Computed values

tetragonal Nb2Sr3O7 in I4/mmm
functional: r2SCAN meta-GGA
average Sr Bader charge: 1.60 e
average Nb Bader charge: 2.47 e
average O Bader charge: -1.39 e

rhombohedral RhKSeS in R3m
functional: r2SCAN meta-GGA
average K Bader charge: 0.78 e
average Rh Bader charge: 0.48 e
average Se Bader charge: -0.52 e
average S Bader charge: -0.74 e